First-principles data

trigonal Se4 Sn1 V1 (P-3m1), biaxial ε_∥ = +1.5%, (0001) plane; DFT (LDA); magnetic moment: 0.19 μB/atom